bare monoclinic HfO2(-111), reaction AlMe2(OiPr) → AlMe(OiPr)* + Me* (dissociative adsorption), 1.31 nm² cell
functional: transition-state theory on r2SCAN+rVV10
remark: this method missed its lab check on barriers; a lower path may exist
log10 of the rate constant of crossing the barrier in s⁻¹ (from the adsorbed state, 100 °C): 4.6
log10 of the rate constant of crossing the barrier in s⁻¹ (from the adsorbed state, 200 °C): 6.3
log10 of the rate constant of crossing the barrier in s⁻¹ (from the adsorbed state, 300 °C): 7.4
log10 of the rate constant of crossing the barrier in s⁻¹ (from the adsorbed state, 400 °C): 8.2

amorphous SiO2 with 4.1 OH per nm², reaction O-H* + O-ZnCl* → (O)2Zn* + HCl (later ligand exchange; following O-H* + ZnCl2 → O-ZnCl* + HCl; the grafted Zn is bonded to one O and one OH of the surface), 1.45 nm² cell
functional: transition-state theory on r2SCAN+rVV10
remark: this method missed its lab check on barriers; a lower path may exist; may be largely strain; one patch of a glass that a learned potential made; the products lie above the transition state; the saddle may be that of another motion
log10 of the rate constant of crossing the barrier in s⁻¹ (100 °C): -6.6
log10 of the rate constant of crossing the barrier in s⁻¹ (200 °C): -2.3
log10 of the rate constant of crossing the barrier in s⁻¹ (300 °C): 0.4
log10 of the rate constant of crossing the barrier in s⁻¹ (400 °C): 2.4

β-Si3N4(0001) surface with 6.0 NH2 groups and 6.0 NH groups per nm², etch step (*N)2(*NH)SiCl + HF(g) + H2O(g) → (*N)2SiClF···*NH2 + H2O(g) (HF adding across the Si-N back bond (to *NH), with H2O as the proton's relay), 1.50 nm² cell
functional: transition-state theory on r2SCAN+rVV10
remark: this method missed its lab check on barriers
log10 of the rate constant of crossing the barrier in s⁻¹ (from the adsorbed state, 25 °C): -15.2
log10 of the rate constant of crossing the barrier in s⁻¹ (from the adsorbed state, 250 °C): -3.3
log10 of the rate constant of crossing the barrier in s⁻¹ (from the adsorbed state, 600 °C): 3.0

fluorinated α-phase Al2O3(0001) with 10.2 F per square nanometre, ligand transfer F* + AlCl2(CH3) → Cl* + AlFCl(CH3), which hands Cl to a top Al atom (originally bonded to 2 O and 2 F), 1.37 nm² cell
functional: transition-state theory on HSE06-D3(BJ)//r2SCAN+rVV10
remark: r2SCAN+rVV10 missed its lab check on barriers; a higher saddle may lie on the way; a lower path may exist; the products lie above the transition state; the starting site has a lower form
log10 of the rate constant of crossing the barrier in s⁻¹ (from the adsorbed state, 150 °C): 4.6
log10 of the rate constant of crossing the barrier in s⁻¹ (from the adsorbed state, 250 °C): 6.2
log10 of the rate constant of crossing the barrier in s⁻¹ (from the adsorbed state, 350 °C): 7.2

hydroxylated wurtzite ZnO(0001) with 5.6×10¹⁴ cm⁻² bridging OH groups, reaction O-Sn(iPr)(NMe2)2* + H2O → O-Sn(iPr)(NMe2)(OH)* + HNMe2 (co-reactant's ligand exchange; following O-H* + Sn(iPr)(NMe2)3 → O-Sn(iPr)(NMe2)2* + HNMe2; the grafted Sn is bonded to one O and one OH of the surface), 1.08 nm² cell
functional: transition-state theory on ωB97M-V//r2SCAN+rVV10
remark: r2SCAN+rVV10 missed its lab check on barriers; a higher saddle may lie on the way; a lower path may exist; the barrier may be largely the molecule's release from another site; the polar slab has an unscreened field
log10 of the rate constant of crossing the barrier in s⁻¹ (from the adsorbed state, 400 °C): 5.7

LaF3(0001), ligand transfer F* + TiCl4 → Cl* + TiFCl3, which hands Cl to a top La atom (originally bonded to 9 F; already with 1 Cl in place of as many F), 1.33 nm² cell
functional: transition-state theory on r2SCAN+rVV10
remark: this method missed its lab check on barriers; a lower path may exist; other bonds change too; the products lie above the transition state
log10 of the rate constant of crossing the barrier in s⁻¹ (from the adsorbed state, 150 °C): 7.0
log10 of the rate constant of crossing the barrier in s⁻¹ (from the adsorbed state, 250 °C): 8.0
log10 of the rate constant of crossing the barrier in s⁻¹ (from the adsorbed state, 350 °C): 8.7

TiN(111) with a full monolayer of NH in the next-layer N positions, reaction N-H* + BCl3 → N-BCl2* + HCl (first ligand exchange), 0.93 nm² cell
functional: transition-state theory on r2SCAN+rVV10
remark: this method missed its lab check on barriers
log10 of the rate constant of crossing the barrier in s⁻¹ (from the adsorbed state, 400 °C): 8.2

Si(111) whose top-layer Si atoms each carry one F, etch step (*Si)SiF3 + Cl(g) → *Si• + SiClF3(g) (Cl• breaking the last Si-Si back bond; once the site has reacted with 2 F2), 1.15 nm² cell
functional: transition-state theory on r2SCAN+rVV10
remark: this method missed its lab check on barriers; an adsorbed atom starts beneath the surface; semilocal DFT tends to lower or remove radicals' barriers
log10 of the rate constant of crossing the barrier in s⁻¹ (from the adsorbed state, 25 °C): 10.2

OH- and H-covered AlN(10-10), each outermost Al bearing one OH and each outermost N one H, reaction O-H* + InMe3 → O-InMe2* + CH4 (first ligand exchange), 0.93 nm² cell
functional: transition-state theory on r2SCAN+rVV10
remark: this method missed its lab check on barriers
log10 of the rate constant of crossing the barrier in s⁻¹ (from the adsorbed state, 400 °C): 9.3

hydrogen-passivated germanium (110) surface outside the reaction site, reaction SiCl3* + H* → SiCl2* + HCl(g) (elimination from an adsorbed fragment; the group's Cl leaves with the other site's H) at two bonded surface atoms (Ge-SiCl3 and Ge-H), 1.36 nm² cell
functional: transition-state theory on rev-vdW-DF2//r2SCAN+rVV10
remark: not checked against measurements; a state with two lone dangling bonds may have a lower, spin-polarized form
log10 of the rate constant of crossing the barrier in s⁻¹ (300 °C): -4.5
log10 of the rate constant of crossing the barrier in s⁻¹ (400 °C): -1.9
log10 of the rate constant of crossing the barrier in s⁻¹ (500 °C): 0.1

clean GaP(110) surface, etch step *GaF2 + HF(g) → *GaF2-F + H (on 1 P), where F is shared with Ga (HF splitting its H-F bond; once the site has reacted with 2 HF), 1.25 nm² cell
functional: transition-state theory on r2SCAN+rVV10
remark: not checked against measurements; a barrierless path may exist
log10 of the rate constant of crossing the barrier in s⁻¹ (from an intermediate, 25 °C): 3.4
log10 of the rate constant of crossing the barrier in s⁻¹ (from an intermediate, 250 °C): 7.3
log10 of the rate constant of crossing the barrier in s⁻¹ (from an intermediate, 600 °C): 9.3

bare Ta(110) facet, reaction SiH2Cl* → SiH2* + Cl* (further dissociation; following SiH2Cl2 → SiH2Cl* + Cl*; the grafted Si is bonded to three Ta of the surface), 1.23 nm² cell
functional: transition-state theory on r2SCAN+rVV10
remark: not checked against measurements; its electronic state is in doubt
log10 of the rate constant of crossing the barrier in s⁻¹ (100 °C): 7.4
log10 of the rate constant of crossing the barrier in s⁻¹ (200 °C): 8.6
log10 of the rate constant of crossing the barrier in s⁻¹ (300 °C): 9.3
log10 of the rate constant of crossing the barrier in s⁻¹ (400 °C): 9.9

otherwise clean AlSb(110) surface, reaction C(CH3)3* → H* + CH2C(CH3)2(g) (β-hydride elimination; the group's β H atom goes to a surface Sb atom that is bonded to its site) at two bonded surface atoms (Al-C(CH3)3 and bare Sb), 1.61 nm² cell
functional: transition-state theory on r2SCAN+rVV10
remark: not checked against measurements; a lower path may exist
log10 of the rate constant of crossing the barrier in s⁻¹ (400 °C): 0.9
log10 of the rate constant of crossing the barrier in s⁻¹ (550 °C): 3.1
log10 of the rate constant of crossing the barrier in s⁻¹ (700 °C): 4.7

clean GaAs(110), reaction GaCl3(g) → GaCl2* + Cl* (dissociative adsorption; GaCl2 goes to the Ga atom and Cl to the As atom) at two top atoms that face each other across a trough (bare Ga and bare As), 1.35 nm² cell
functional: transition-state theory on HSE06-D3(BJ)//r2SCAN+rVV10
remark: r2SCAN+rVV10 missed its lab check on barriers; a higher saddle may lie on the way
log10 of the rate constant of crossing the barrier in s⁻¹ (from the adsorbed state, 400 °C): -6.0
log10 of the rate constant of crossing the barrier in s⁻¹ (from the adsorbed state, 550 °C): -2.4
log10 of the rate constant of crossing the barrier in s⁻¹ (from the adsorbed state, 700 °C): 0.0

hydroxylated bixbyite In2O3(111), with 3.4 bridging OH per nm², reaction O-H* + InMe2(dmp) → O-InMe(dmp)* + CH4 (first ligand exchange; dmp = 3-dimethylaminopropyl), 1.78 nm² cell
functional: transition-state theory on rev-vdW-DF2//r2SCAN+rVV10
remark: r2SCAN+rVV10 missed its lab check on barriers; a higher saddle may lie on the way
log10 of the rate constant of crossing the barrier in s⁻¹ (from the adsorbed state, 100 °C): 5.5
log10 of the rate constant of crossing the barrier in s⁻¹ (from the adsorbed state, 200 °C): 7.0
log10 of the rate constant of crossing the barrier in s⁻¹ (from the adsorbed state, 300 °C): 8.0
log10 of the rate constant of crossing the barrier in s⁻¹ (from the adsorbed state, 400 °C): 8.7

hydroxylated rutile SnO2(110), with 4.7 terminal OH and 4.7 bridging OH per nm², reaction O-H* + O-ZnEt* → (O)2Zn* + C2H6 (later ligand exchange; following O-H* + ZnEt2 → O-ZnEt* + C2H6; the grafted Zn is bonded to one O and one OH of the surface), 1.29 nm² cell
functional: transition-state theory on rev-vdW-DF2//r2SCAN+rVV10
remark: r2SCAN+rVV10 missed its lab check on barriers; sensitive to the slab's thickness
log10 of the rate constant of crossing the barrier in s⁻¹ (100 °C): 1.9
log10 of the rate constant of crossing the barrier in s⁻¹ (200 °C): 4.1
log10 of the rate constant of crossing the barrier in s⁻¹ (300 °C): 5.5
log10 of the rate constant of crossing the barrier in s⁻¹ (400 °C): 6.6